Computed values

Σ3 (22-1)/(001)[1-10] asymmetric tilt grain boundary in fluorite CoSi2 / r2SCAN + Landauer transport (remark: this method missed its lab check on pure metals' clean boundaries; a lower structure may exist; may not be converged) / area-specific resistance 2.74 fΩ m² / mean electron reflection probability for incidence from the (22-1) grain 69.1 % / mean electron reflection probability for incidence from the (001) grain 68.2 % / area-normalised Landauer conductance, G/A 0.2510 ×10¹⁵ S/m²
TiAl3 (space group I4/mmm, #139), nitrogen trapped by the aluminum vacancy, the lowest of the inequivalent Al sites, N next to 3 Al and 2 Ti, including the vacancy's formation, N taken from N2 gas, removed Al referred to the pure element / r2SCAN+rVV10 on rescaled r2SCAN geometries (remark: not checked against measurements) / solution energy E_sol excluding zero-point energy 0.54 eV / zero-point-corrected dissolution energy (zero-point term from r²SCAN) 0.56 eV
an extra Cu atom in amorphous Na2Si2O5, charge +1, mean over cells / HSE06 on r2SCAN geometries (remark: not checked against measurements; a learned potential made the glass; a saddle is unconfirmed; a lower path may be missing) / barrier to diffuse 10 Å from its lowest-energy site 1.82 eV
NiSi2 (space group Fm-3m, #225), oxygen atoms inserted at random interstitial positions, 5.8 per 100 lattice sites / PBEsol (remark: not fully relaxed) / mass density 4.75 g cm⁻³ / ΔV/V0 vs. the defect-free crystal with equal site count (uncertainty ≥ 0.5 percentage points) 5.0 %
gaseous IrClBr2⁺, quartet, cation of: dibromochloroiridium / ωB97X-D3(BJ) (remark: a ground state's spin is unsure) / lowest Hirshfeld atomic spin density among the Br atoms 0.46 / maximum Hirshfeld spin population on a single Br atom 0.47
a-InGaZnO (In:Ga:Zn = 1:3:2), Zn atom (bonded to 4 O; 2.50 Å from the defect) at interstitial H (charge +1; as a hydroxyl; nearest metals Zn at 2.5 Å, In at 2.7 Å, Zn at 2.8 Å, Ga at 3.0 Å and Zn at 3.0 Å) / r2SCAN (remark: such values missed their lab check; a learned potential made the glass) / ⁶⁷Zn NQCC (C_Q) -17.2 MHz / η (EFG) 0.68
NiCl2(10-14), reaction Ni(PF3)* + PF3(g) → Ni(PF3)2* at a top Ni atom (originally bonded to 5 Cl), 1.44 nm² cell / r2SCAN+rVV10 (remark: not checked against measurements; another spin state is close in energy) / energy of reaction for ligand uptake 0.29 eV
cubic In2O3, substitutional Cr impurity at the In site, on the In site with 6 O neighbours at a mean 2.19 Å, net spin 1 μB at charge +2 and 2 μB at charge +1 / HSE06 (remark: such energies were too low in their lab check) / Eem^vert (e⁻ capture, initial q = +2) 0.73 eV